DFT results

When monoclinic Mo2V2S4TeSe3 [Pm] is calculated with r2SCAN+D3(BJ) (remark: doubtful: it includes the strain energy of another functional's geometry), the formation energy is -0.86 eV atom⁻¹. When Li2AgAsS4 [I-42m] is calculated with PET-MAD-S 1.6 (machine-learned potential), the formation energy is -0.71 eV atom⁻¹. When Ir2CoNiRh2Al8 [Imm2] is calculated with r2SCAN, the formation energy is -0.81 eV atom⁻¹. We ran vdW-DF2 on rhombohedral Sn2GaNiO6 [R3] and found that its formation energy is -1.52 eV atom⁻¹. When rhombohedral Bi2ScCa [R-3m] is calculated with PBEsol, the formation energy is -0.70 eV atom⁻¹. When rhombohedral Ni3Co3W2 [R32] is calculated with SevenNet-0 (machine-learned potential), the formation energy is -0.07 eV atom⁻¹. When an atomically thin sheet of trigonal In2Ca2S5 [P-3m1] (1 layer) is calculated with r2SCAN+D3(BJ), the formation energy is -1.55 eV atom⁻¹. We ran r2SCAN on orthorhombic BiSc8Sb3S4 [Fmm2] and found that its formation energy is -1.52 eV atom⁻¹. We ran optB88-vdW on orthorhombic Al3Co3WTi2 [Amm2] (remark: doubtful: it includes the strain energy of another functional's geometry) and found that its formation energy is -0.27 eV atom⁻¹. We ran PBEsol on rhombohedral Ga8Pt6Ge [R-3] and found that its formation energy is -0.57 eV atom⁻¹. We ran rVV10 on an atomically thin sheet of monoclinic Mo2S3Te [P2/m] (1 layer) and found that its formation energy is -0.66 eV atom⁻¹. We ran AM05 on Y3IrNi2Al3 [P-62m] and found that its formation energy is -0.65 eV atom⁻¹. When orthorhombic lanthanum orthoniobate [Cmc2_1] is calculated with SCAN+rVV10 (remark: doubtful: it includes the strain energy of another functional's geometry), the formation energy is -3.53 eV atom⁻¹. When trigonal Ag2PtMg6 [P-3m1] is calculated with HSE06 (remark: doubtful: it includes the strain energy of another functional's geometry), the formation energy is -0.32 eV atom⁻¹. We ran HSE06 on trigonal InAuNi2Sb [P3m1] (remark: doubtful: it includes the strain energy of another functional's geometry) and found that its formation energy is -0.23 eV atom⁻¹. We ran TM on orthorhombic AlNi5 [Pmmn] (remark: doubtful: it includes the strain energy of another functional's geometry) and found that its formation energy is -0.26 eV atom⁻¹.